| Crystal | Case | Functional | Remark | Electron affinity [eV] |
|---|---|---|---|---|
| ScBiSb2Te6 | 2D form | HSE06 | doubtful | 4.39 |